DFT results

We ran GW (G0W0 from r2SCAN) on Ba3ZrTi2O9 (Amm2) (-1% biaxial strain in the (001) plane) and found that its computed E_g (direct) is 3.727 eV.